Simulation summary

compound; space group; case; measured; method; result
Hf2Si; I4/mcm, No. 140; -; density = 11.7 g/cm³ (tetragonal, calculated from lattice constants); r²SCAN; "calculated density 11.50 g/cm³; ΔE vs. competing phases -77 meV/atom; total density of states (TDOS) at E_F 0.38 per eV per atom"
K2ZrV2O8; P-3m1, No. 164; ISPIN = 1; -; r²SCAN+U; calculated density 2.72 g/cm³